Simulation summary

Within rev-vdW-DF2//r²SCAN+rVV10, the reaction [C2H5S]* + Hf(NMe2)4 → NMe2* + [C2H5S]Hf(NMe2)3 (Hf(NMe2)4 = tetrakis(dimethylamido)hafnium) at a full inhibitor layer of diethyl sulfide (bound by Et2S → C2H5S* + C2H5*; 2.5 per nm²) on clean (0001) surface of ruthenium (1.57 nm² cell) (remark: not checked against measurements) is found to have a ΔEr for non-interacting reactants going to non-interacting products of 1.98 eV.